compound; symmetry; theory; average volume per atom [Å³ per atom]
Sn2Zr; Fddd; LDA; 21.6